Relaxed structures from a DFT study of interstitial H near the interface of ZrO2/SiO2 on Si(001)

They can include metastable forms and reference structures, such as a clean host or a free molecule. Learned potentials proposed many of the starting structures, and made any amorphous part.

A periodic cell (H9O260Si244Zr66, charge -1), relaxed in HSE06:
579
Lattice="10.8885 10.8885 0 -10.8885 10.8885 0 1.0815 -0.3679 38.1182" pbc="T T T"
O -7.824 8.259 0.007
O -8.004 13.587 0.177
O 2.891 13.584 0.216
O -2.54 8.084 0.256
Si -1.409 9.249 0.3
Si -6.845 14.731 0.286
Si 4.078 14.697 0.315
O -2.478 19.057 0.265
Si -1.317 20.195 0.342
Si 1.611 1.715 0.423
Si 2.013 7.028 0.35
Si 4.14 9.348 0.437
Si 2.085 17.905 0.4
Si -3.668 6.95 0.518
Si -6.738 9.387 0.473
Si 1.664 12.545 0.474
Si -3.565 17.872 0.491
Si -1.675 3.563 0.643
Si -3.35 12.677 0.617
Si 7.558 12.664 0.599
Si -1.646 14.418 0.686
Si 0.274 8.129 1.563
Si -8.032 10.939 1.648
Si 0.317 19.003 1.586
Si 3.04 5.449 1.717
Si 5.694 8.156 1.733
Si 2.891 10.893 1.676
Si 5.718 13.633 1.691
Si -5.192 13.675 1.675
Si -2.556 5.367 1.827
Si -5.22 8.174 1.788
Si -2.387 10.884 1.751
Si 8.532 10.905 1.772
Si -2.509 16.264 1.825
Si 3.081 16.311 1.755
Si 0.134 2.749 1.88
Si 0.161 13.591 1.904
Si -1.074 6.777 3.017
Si -9.307 9.515 3.034
Si 1.56 9.499 3.031
Si 4.323 12.234 3.019
Si -6.586 12.265 3
Si -1.042 17.664 3.034
Si 1.592 4.147 3.087
Si 4.38 6.779 3.12
Si 7.072 9.543 3.063
Si -3.826 9.552 3.087
Si 1.606 15.012 3.101
Si -1.063 1.293 3.239
Si -3.93 4.083 3.189
Si -6.509 6.777 3.165
Si -1.074 12.145 3.232
Si -3.925 14.995 3.17
Si -2.451 8.145 4.402
Si -7.935 8.171 4.424
Si 2.954 8.161 4.404
Si -5.233 10.906 4.41
Si 5.676 10.883 4.417
Si -7.93 13.618 4.403
Si 2.972 13.598 4.412
Si -2.443 19.033 4.394
Si -2.505 2.697 4.478
Si 0.241 5.472 4.462
Si -10.593 10.816 4.524
Si 0.289 10.802 4.53
Si -2.509 13.582 4.455
Si -5.216 16.342 4.55
Si 0.259 16.347 4.473
Si -5.209 5.442 4.571
Si -1.123 4.081 5.808
Si 4.284 4.069 5.825
Si -3.798 6.815 5.835
Si 1.603 6.823 5.802
Si -6.568 9.53 5.794
Si -1.121 9.472 5.831
Si 4.318 9.519 5.787
Si -9.249 12.245 5.814
Si -3.877 12.239 5.803
Si 1.637 12.235 5.815
Si 7.018 12.229 5.812
Si 4.287 14.947 5.837
Si -1.125 14.959 5.799
Si -3.801 17.707 5.823
Si 1.604 17.713 5.812
Si -1.119 20.369 5.822
Si -2.498 10.869 7.139
Si 8.397 10.866 7.146
Si 0.244 2.711 7.161
Si -2.465 5.433 7.2
Si 2.94 5.453 7.163
Si 0.24 8.134 7.195
Si -5.195 8.175 7.168
Si 5.692 8.17 7.165
Si -7.907 10.891 7.19
Si 2.982 10.883 7.188
Si -5.223 13.603 7.165
Si 0.242 13.594 7.158
Si 5.67 13.594 7.172
Si -2.469 16.319 7.187
Si 2.943 16.34 7.168
Si 0.236 19.027 7.192
Si -1.143 1.346 8.507
Si -3.86 4.064 8.529
Si 1.589 4.098 8.52
Si -6.564 6.794 8.521
Si 4.322 6.793 8.519
Si -9.291 9.514 8.526
Si -3.832 9.532 8.532
Si 1.599 9.51 8.528
Si 7.054 9.529 8.531
Si -1.146 12.232 8.503
Si -3.863 14.955 8.524
Si 1.587 14.984 8.518
Si -1.114 6.789 8.571
Si 4.34 12.247 8.554
Si -6.548 12.254 8.553
Si -1.12 17.678 8.562
Si 2.977 2.768 9.87
Si -5.214 5.428 9.893
Si 0.236 5.422 9.92
Si 5.672 5.428 9.891
Si -7.911 8.166 9.887
Si -2.495 8.161 9.91
Si 2.978 8.163 9.889
Si 8.391 8.159 9.908
Si -5.169 10.897 9.899
Si 0.194 10.85 9.858
Si 5.72 10.894 9.901
Si 11.084 10.852 9.86
Si -2.516 13.579 9.883
Si 8.375 13.579 9.888
Si 2.977 13.654 9.868
Si 0.233 16.312 9.913
Si 1.583 1.364 11.107
Si 1.582 12.252 11.104
Si -1.181 4.069 11.232
Si 7.009 6.8 11.25
Si -6.511 9.521 11.228
Si 4.378 9.518 11.23
Si -1.182 14.958 11.226
Si 1.607 17.693 11.245
Si 4.338 4.091 11.304
Si -3.877 6.8 11.252
Si 1.609 6.804 11.25
Si -1.159 9.523 11.297
Si 9.728 9.523 11.294
Si -3.84 12.233 11.318
Si 7.049 12.232 11.319
Si 4.338 14.978 11.302
Si -7.899 10.96 12.436
Si 2.988 10.958 12.434
Si 0.192 2.637 12.47
Si 0.192 13.527 12.465
Si -2.532 5.445 12.611
Si 2.986 5.501 12.642
Si 0.24 8.155 12.61
Si -2.531 16.335 12.605
Si 2.985 16.391 12.636
Si 0.24 19.044 12.607
Si -5.187 8.166 12.662
Si 5.7 8.163 12.665
Si -2.537 10.835 12.728
Si 8.351 10.833 12.729
Si -5.191 13.603 12.691
Si 5.697 13.604 12.692
Si 1.547 4.03 13.742
Si 1.548 14.919 13.737
Si -9.203 9.59 13.772
Si 1.686 9.59 13.773
Si -1.141 6.802 13.965
Si -6.593 12.193 13.965
Si -1.089 12.199 13.96
Si 4.294 12.192 13.962
Si 9.798 12.197 13.963
Si -1.141 17.692 13.96
Si -6.62 6.913 14.08
Si 4.27 6.911 14.086
Si -3.86 14.999 14.059
Si 7.026 14.997 14.066
Si -3.866 9.464 14.181
Si 7.021 9.463 14.181
Si 2.634 2.508 15.108
Si 0.057 5.163 15.102
Si 2.634 13.397 15.103
Si 0.06 16.055 15.097
Si 0.576 0.169 15.19
Si -2.154 2.948 15.235
Si 0.576 11.059 15.189
Si -2.152 13.843 15.225
Si -7.595 8.769 15.253
Si 3.294 8.769 15.254
Si -5.772 10.39 15.261
Si 5.116 10.39 15.26
Si -5.024 5.759 15.354
Si 5.868 5.754 15.354
Si -2.631 7.834 15.502
Si 8.258 7.832 15.499
O 1.578 1.377 15.626
O 1.577 12.268 15.624
O -1.036 4.066 15.697
O -1.033 14.958 15.692
O -3.809 6.752 15.798
O 7.08 6.75 15.798
H 0.839 5.785 16.191
H 0.842 16.678 16.186
O 3.041 14.206 16.448
O 3.038 3.316 16.455
O 0.333 10.241 16.589
O -2.708 13.084 16.559
O 8.185 13.074 16.571
O 0.332 21.127 16.589
O 2.512 8.659 16.723
H -5.488 10.814 16.661
H 5.4 10.817 16.66
O 2.513 19.547 16.722
O 5.135 5.394 16.761
O 5.122 16.302 16.761
O -1.966 8.099 16.986
O -1.962 18.985 16.981
Si 1.304 9.367 17.571
Si 1.304 20.253 17.571
O -4.411 14.433 17.947
O 6.483 14.457 17.919
Si 2.579 3.388 18.005
O -0.846 5.935 18.038
Si 2.581 14.275 17.999
O -0.843 16.82 18.034
O 1.068 4.006 18.132
Si -3.02 13.614 18.058
Si 7.862 13.622 18.062
O 1.069 14.892 18.127
Si 5.319 4.645 18.174
Si -1.09 7.523 18.24
Si 5.314 15.542 18.167
Si -1.09 18.408 18.236
O 0.352 8.254 18.252
O 0.352 19.14 18.251
O -1.665 3.5 18.532
O -1.662 14.386 18.527
O -8.251 12.8 18.627
O 2.643 12.799 18.62
O 3.828 4.206 18.666
Si -0.389 4.517 18.699
O -8.915 10.27 18.728
O 1.974 10.272 18.729
O 3.828 15.094 18.661
Si -0.387 15.403 18.696
O -3.407 12.405 19.028
O 7.445 12.438 19.053
O -4.964 5.571 19.35
O 5.938 5.57 19.346
Si -8.842 11.65 19.58
Si 2.05 11.653 19.577
O -1.86 7.78 19.668
O -1.866 18.66 19.661
O 0.54 1.239 19.959
O -4.257 10.119 20.044
O 0.542 12.137 19.951
O 6.615 10.128 20.051
O -0.189 4.754 20.272
Si -3.369 11.462 20.328
Si 7.505 11.469 20.335
O -0.183 15.641 20.269
O -1.782 11.155 20.541
O 9.094 11.156 20.513
Si -4.54 5.214 20.875
O -7.968 11.484 20.92
O 2.922 11.491 20.919
Si -4.524 16.106 20.873
Si -0.527 1.031 21.131
O -3.095 4.567 21.149
Si -0.509 11.928 21.137
O -3.081 15.454 21.151
Si -1.708 8.018 21.273
Si -1.7 18.904 21.264
Zr -4.94 8.837 21.37
Zr 5.954 8.84 21.383
O -5.626 15.08 21.506
O 5.256 15.069 21.512
O -4.561 6.684 21.569
O 6.348 6.688 21.566
O -0.518 19.852 21.635
O 3.226 5.788 21.748
O -0.544 8.978 21.669
O -3.844 12.13 21.709
O 7.052 12.12 21.733
O 3.234 16.668 21.761
O -0.883 2.424 21.943
Zr -1.198 4.481 21.888
O 4.107 8.256 21.896
Zr -1.182 15.377 21.893
O -6.78 8.254 21.959
O -0.868 13.319 21.951
O -1.594 6.61 22.117
O -3.061 8.595 22.066
O 7.847 8.599 22.069
O -1.583 17.499 22.117
O 2.841 3.177 22.232
O 1.523 7.713 22.241
O 2.835 14.058 22.241
Si 3.874 4.401 22.27
Si 3.871 15.277 22.285
O 1.522 18.58 22.256
Si 2.997 7.221 22.448
O 0.16 11.197 22.419
O 11 11.176 22.422
Si 2.994 18.091 22.474
O -5.537 10.308 22.654
O 5.361 10.302 22.683
Zr -7.766 11.941 22.843
Zr 3.122 11.945 22.843
O 0.365 4.826 23.217
Zr 0.671 9.251 23.21
O 0.376 15.704 23.241
Zr 0.663 20.125 23.209
Zr -3.335 6.66 23.398
O -8.337 9.975 23.36
O 2.572 9.979 23.369
Zr -3.322 17.557 23.398
Zr -4.33 11.776 23.611
Zr 6.56 11.772 23.637
O 4.86 12.849 23.681
O -6.024 12.857 23.668
O 1.568 1.839 23.788
O 1.588 12.73 23.833
O 3.832 4.631 23.919
O -4.444 5.049 23.933
O 3.835 15.503 23.936
O -4.44 15.947 23.921
Zr -0.486 1.557 24.048
O -2.06 4.902 24.009
O -2.054 15.792 24.012
O 3.334 7.253 24.114
O -5.029 7.647 24.129
O 5.865 7.659 24.114
Zr -0.472 12.462 24.057
O -2.497 12.917 24.086
O 8.388 12.916 24.095
O 3.325 18.116 24.137
Zr 1.826 3.854 24.23
Zr -6.481 9.231 24.226
Zr 4.41 9.242 24.254
Zr 1.833 14.74 24.273
Zr -0.493 6.052 24.82
O 0.546 7.861 24.767
O 10.61 10.637 24.844
O -0.275 10.652 24.835
Zr -0.489 16.931 24.843
O 0.551 18.735 24.775
O -2.191 7.477 24.855
O -2.181 18.357 24.868
O -4.689 10.189 24.976
O 6.202 10.189 25.019
Zr 5.011 5.968 25.08
Zr -3.403 14.541 25.129
Zr 7.487 14.539 25.147
Zr 5.011 16.848 25.099
O -7.206 11.229 25.16
O 3.685 11.23 25.192
O 0.085 3.095 25.332
O 0.094 13.988 25.366
O 1.351 5.507 25.536
O -4.332 12.601 25.619
O 6.556 12.607 25.632
O 1.357 16.391 25.569
Zr -6.377 13.108 25.819
Zr 4.516 13.105 25.836
O 2.689 3.031 25.947
O 2.696 13.936 26.012
O -5.325 14.931 26.029
O 5.569 14.931 26.047
Zr 2.11 7.34 26.129
O -7.208 8.789 26.129
O 3.687 8.788 26.149
Zr 2.118 18.221 26.142
O -4.209 6.297 26.438
O 6.675 6.296 26.429
O 3.719 6.052 26.602
O -2.319 9.809 26.604
O 8.576 9.792 26.63
O 3.737 16.945 26.636
O -1.138 6.031 26.692
O -1.131 16.909 26.716
Zr -2.613 7.625 26.868
Zr 8.274 7.607 26.882
Zr 10.491 10.446 26.914
Zr -0.4 10.454 26.912
Zr -4.11 10.691 26.857
Zr 6.773 10.661 26.909
O 1.442 0.799 26.969
O -2.915 3.782 27.043
O 1.257 9.162 26.991
Zr -7.893 10.485 27.024
Zr 2.988 10.489 27.044
O 1.444 11.707 26.989
O -2.922 14.666 27.022
O 1.25 20.029 27.003
Zr 0.908 2.742 27.238
O -0.983 12.388 27.163
O 9.905 12.376 27.162
Zr 0.913 13.643 27.29
O -6.207 11.786 27.438
O 4.697 11.795 27.465
O 6.518 8.821 27.722
O -4.415 8.863 27.678
Zr -4.401 4.945 28.016
Zr -4.419 15.811 28
O -0.942 7.992 28.096
O -0.941 18.842 28.144
O 1.859 6.896 28.164
O 1.883 17.781 28.197
O -0.51 3.959 28.313
O -3.668 12.06 28.301
O 7.258 12.061 28.296
O 2.251 3.732 28.388
O -0.537 14.849 28.368
Zr -2.037 13.396 28.548
O 2.229 14.68 28.471
Zr 3.317 5.471 28.601
Zr 8.888 13.412 28.558
O -6.001 14.56 28.558
O 4.903 14.582 28.578
Zr 3.348 16.377 28.648
O -2.891 6.238 28.666
O -2.906 17.111 28.671
Zr -0.959 5.907 28.866
Zr -0.972 16.796 28.896
O -5.69 6.42 28.979
O 5.174 6.378 28.958
O -8.124 9.706 28.997
O 2.736 9.74 29.019
O 10.593 10.34 29.012
O -0.299 10.382 28.984
Zr 0.787 8.557 29.124
Zr 0.808 19.416 29.131
Zr -5.338 12.779 29.348
Zr 5.602 12.805 29.346
O 0.824 1.884 29.49
Zr -5.117 8.363 29.526
O 0.88 12.797 29.514
Zr 5.824 8.268 29.573
O -3.616 14.404 29.551
O 7.278 14.362 29.56
O -5.517 10.527 29.789
O 5.445 10.492 29.779
O -7.224 12.41 29.999
O 3.732 12.427 30.038
O 0.09 6.996 30.229
Zr 2.263 2.991 30.338
O 0.126 17.862 30.273
O 2.695 5.111 30.422
O 9.201 12.74 30.441
O -1.678 12.763 30.414
Zr 2.326 13.866 30.383
O 2.906 16.008 30.533
O -3.532 8.333 30.567
Zr 3.655 10.373 30.643
O 7.365 8.119 30.68
Zr -7.32 10.388 30.658
Zr -0.031 11.402 30.744
Zr 10.851 11.38 30.741
O -1.405 4.629 30.9
O -6.472 8.512 31.03
O 4.421 8.474 30.98
O 0.798 9.413 31.021
O 0.922 20.263 31.034
O -1.392 15.54 31.067
O -5.092 13.387 31.391
O 5.835 13.408 31.419
Zr 7.897 14.123 31.587
Zr -3.044 14.198 31.57
O 1.896 0.866 31.766
O 0.97 3.678 31.797
O 1.905 11.82 31.783
O 1.062 14.645 31.842
Si -0.364 4.515 32.124
Si -3.226 8.483 32.146
O 3.443 3.408 32.151
Si 7.697 8.355 32.242
Si -0.304 15.42 32.245
O -3.807 4.941 32.284
Zr 0.204 7.939 32.341
O 3.509 14.295 32.257
O 2.209 7.348 32.432
O -1.802 7.877 32.426
O 9.83 10.927 32.42
O -1.05 11.007 32.436
O -3.919 15.765 32.404
Zr 0.297 18.823 32.372
O 2.443 18.137 32.453
O -1.68 18.808 32.488
Zr 2.477 5.292 32.562
O 4.334 6.02 32.638
O 7.403 9.908 32.581
O -3.478 10.015 32.586
Si -6.136 13.529 32.644
Zr 2.544 16.112 32.65
O 0.226 5.86 32.749
O 3.196 9.854 32.733
Si 4.821 13.49 32.697
O 7.794 12.565 32.813
O -3.062 12.676 32.82
O 0.368 16.769 32.823
O -4.429 7.623 32.929
O -7.697 9.86 32.856
O -6.689 12.039 33.02
O 4.248 12.01 33.038
O 6.564 7.495 33.11
Zr 4.032 7.866 33.061
Zr -6.764 8.001 33.112
Si 8.382 11.102 33.113
Si -2.491 11.206 33.123
Si 2.742 11.349 33.119
Si -8.182 11.381 33.145
O 4.743 16.833 33.102
O -1.143 3.6 33.266
Si -4.509 5.962 33.279
O -0.957 14.517 33.439
Si 6.684 5.889 33.625
O -5.537 14.184 34.007
O 5.445 14.163 34.05
O 0.22 8.787 34.142
O 0.487 19.705 34.16
O 1.91 0.795 34.485
O 2.005 11.558 34.512
O -2.834 16.681 34.487
O 2.358 5.202 34.556
H 5.638 5.716 34.62
O 2.49 16.168 34.619
O -3.704 5.886 34.699
O 8.327 10.946 34.745
O -2.555 11.079 34.752
Si -0.898 3.449 34.913
O 3.447 7.562 34.964
O 3.668 18.506 35.012
Si -0.71 14.323 35.058
O 0.617 2.883 35.286
O 0.75 13.632 35.376
O -1.268 4.911 35.487
O -1.634 7.471 35.482
O 8.817 13.392 35.462
Si -5.784 13.695 35.544
Si 1.952 1.95 35.631
O 3.488 2.511 35.551
Si 2.433 6.442 35.578
Si -0.145 8.162 35.567
O 3.56 13.315 35.57
O -2.007 13.507 35.569
Si 5.167 13.621 35.575
O -1.261 18.404 35.6
Si 0.157 19.18 35.64
Si -2.407 6.067 35.673
O 6.261 12.412 35.714
O -4.62 12.545 35.709
Si 2.058 12.685 35.678
O -0.767 15.787 35.742
Si -1.912 16.949 35.75
Si 2.664 17.388 35.656
Si 7.873 12.11 35.761
Si -3.007 12.236 35.779
O 0.951 7.028 35.896
O 1.275 18.104 36.052
O -0.088 9.22 36.833
O 5.485 14.618 36.832
O -5.476 14.699 36.805
O 0.101 20.238 36.902
O 1.875 1.254 37.1
O 2.849 5.89 37.064
O 1.988 11.978 37.137
O 3.062 16.742 37.1
O -2.793 16.895 37.123
O -3.024 5.991 37.179
H 5.851 9.579 37.349
O -2.706 11.714 37.273
O 8.215 11.659 37.267
H -0.114 3.626 37.434
H -5.001 9.589 37.385
H -0.033 14.43 37.489
O 4.13 7.86 38.081
